Simulation summary

Bi$_{3}$SbTe$_{6}$, 2D sheet, strained -3% along both in-plane axes
functional: PBE+D3(BJ)
remark: doubtful
CBM depth below vacuum: 3.01 eV

WMoTe4, sheet, +3% uniaxial strain along a shortest lattice vector
functional: HSE03
remark: doubtful: the k-points may have missed a band edge, or a crossing of bands
CBM depth below vacuum: 3.82 eV

GaS, 2D sheet, strained +2.4% along both in-plane axes
functional: HSE06@PBE
CBM depth below vacuum: 4.07 eV

WMo3O12, sheet, +2% biaxial strain in its plane
functional: DFT-r2SCAN
remark: doubtful
CBM depth below vacuum: 6.97 eV

Bi2S3, sheet, +1.5% uniaxial strain along a shortest lattice vector
functional: DFT-PBE
CBM depth below vacuum: 5.43 eV

BiSb3Te6, sheet
functional: DFT-HSE06
CBM depth below vacuum: 4.16 eV

ScBiTa$_{2}$O$_{4}$S$_{4}$, 2D sheet
functional: DFT-HSE06
remark: doubtful
CBM depth below vacuum: 3.24 eV

GeO, sheet
functional: HSE06@PBE
CBM depth below vacuum: 2.57 eV

InTe, 2D sheet
functional: DFT-PBE
CBM depth below vacuum: 4.03 eV

AgPb4O4Cl, sheet
functional: DFT-PBE
CBM depth below vacuum: 2.77 eV

Ge2BiSb3Te8, sheet
functional: DFT-r2SCAN
remark: doubtful
CBM depth below vacuum: 4.14 eV

SnS, sheet
functional: DFT-PBEsol
remark: doubtful
CBM depth below vacuum: 4.35 eV

CaH$_{4}$ZnO$_{4}$, 2D sheet
functional: HSE03
CBM depth below vacuum: 1.34 eV

SnSiS$_{2}$Se$_{2}$, 2D sheet
functional: SCAN
remark: doubtful
CBM depth below vacuum: 5.49 eV

WSSe, sheet
functional: DFT-HSE06
remark: doubtful
CBM depth below vacuum: 3.80 eV

Sb$_{3}$GaSe$_{4}$Te$_{2}$, 2D sheet, strained +6% along both in-plane axes
functional: DFT-PBE
remark: doubtful
CBM depth below vacuum: 4.63 eV

Sn2SiS6, sheet
functional: DFT-PBEsol
CBM depth below vacuum: 5.32 eV

SnBrI, 2D sheet
functional: HSEsol
remark: doubtful
CBM depth below vacuum: 3.70 eV

MoO$_{3}$, 2D sheet, uniaxial ΔL/L$_{0}$ = +1% along the in-plane direction orthogonal to a shortest lattice vector
functional: PW91+SOC
CBM depth below vacuum: 6.59 eV

MoS$_{2}$, 2D sheet
functional: DFT (LDA)
CBM depth below vacuum: 4.28 eV

Ga$_{4}$TeSe$_{2}$S, 2D sheet
functional: DFT-HSE06
remark: doubtful
CBM depth below vacuum: 3.51 eV

ZrSe2, sheet
functional: DFT-HSE06
CBM depth below vacuum: 4.94 eV

Ga3P2N, sheet
functional: RPBE
CBM depth below vacuum: 4.09 eV

In$_{2}$ClBr, 2D sheet, strained +1% along both in-plane axes
functional: DFT-r2SCAN
remark: doubtful
CBM depth below vacuum: 2.50 eV

BiScTe$_{3}$, 2D sheet
functional: DFT (LDA)
CBM depth below vacuum: 4.10 eV

LiScCl$_{4}$, 2D sheet
functional: DFT-r2SCAN
CBM depth below vacuum: 4.68 eV

InOCl, 2D sheet
functional: DFT-HSE06
CBM depth below vacuum: 4.74 eV

MnTiCl$_{6}$, 2D sheet, strained -1.2% along both in-plane axes
functional: PBE+D2
CBM depth below vacuum: 5.55 eV

SnS$_{2}$, 2D sheet, strained +4% along both in-plane axes
functional: DFT-PBEsol
CBM depth below vacuum: 5.39 eV

InS, sheet, +1% biaxial strain in its plane
functional: PW91
CBM depth below vacuum: 3.79 eV

MoSe$_{2}$, 2D sheet
functional: DFT-r2SCAN
CBM depth below vacuum: 3.85 eV

MnBi$_{2}$Te$_{4}$, 2D sheet
functional: DFT-PBE
CBM depth below vacuum: 4.06 eV